{"compound": "Ga2InP3", "space_group": "C2, #5", "system": "(100)-oriented surface, 17.7 Å film", "method": "PBEsol+D3(BJ)", "ionization potential (IP) [eV]": 5.21}
{"compound": "BiS3Sb3Te3", "space_group": "Pm, #6", "system": "freestanding sheet, 2 layers", "method": "r2SCAN+D3(BJ)", "remark": "doubtful", "ionization potential (IP) [eV]": 5.06}
{"compound": "GaAl3As2Sb2", "space_group": "P3m1", "system": "(11-20) surface, 10.4 Å film", "method": "LAK", "ionization potential (IP) [eV]": 5.16}
{"compound": "RbLi2F3", "space_group": "Immm", "system": "(100) surface, 9.6 Å film", "method": "HSE06", "ionization potential (IP) [eV]": 8.27}
{"compound": "As2S6Sn3", "space_group": "P-3, #147", "system": "(10-11)-oriented surface, 8.8 Å film", "method": "HISS", "ionization potential (IP) [eV]": 5.30}
{"compound": "Cd4MgTe5", "space_group": "R3m, #160", "system": "(11-20)-oriented surface, 6.9 Å film", "method": "HISS", "ionization potential (IP) [eV]": 6.07}
{"compound": "GaIn2P2Sb", "space_group": "I-4m2, #119", "system": "(100)-oriented surface, 6.3 Å film", "method": "HISS", "ionization potential (IP) [eV]": 5.07}
{"compound": "Na4HgP2", "space_group": "R-3m", "system": "(11-20) surface, 5.0 Å film", "method": "revTPSS", "ionization potential (IP) [eV]": 2.92}
{"compound": "GeMnO3", "space_group": "C2/c, #15", "system": "(001)-oriented surface, 10.3 Å film", "method": "r2SCAN", "remark": "not the ground state", "ionization potential (IP) [eV]": 4.90}
{"compound": "KPZn", "space_group": "P-6m2, #187", "system": "(11-20)-oriented surface, 8.1 Å film", "method": "LDA", "ionization potential (IP) [eV]": 3.58}
{"compound": "K2S2O5", "space_group": "P21/m", "system": "(010) surface, 9.2 Å film", "method": "r2SCAN", "ionization potential (IP) [eV]": 5.87}
{"compound": "Cs2SnTe4Zn", "space_group": "I-42m, #121", "system": "(100)-oriented surface, 9.0 Å film", "method": "PBEsol", "ionization potential (IP) [eV]": 5.13}